Simulation summary

| Formula | Space group | Method | Remark | Highest optical phonon frequency at Γ [cm⁻¹] |
|---|---|---|---|---|
| PbF4 | I41/amd | GGA-PBEsol | without LO-TO splitting | 494 |
| Na2Li2TiO4 | C2/m | PET-OMat-S (machine-learned potential) | without LO-TO splitting | 629 |